Crystal & Case & Method & Nearest nonbonded approach of adsorbate H to surface Cu [angstrom] \\
\hline
GeMe4 adsorbed on bare Cu(111) & coverage 1.14 per nm², intact & r²SCAN+rVV10 & 2.34 \\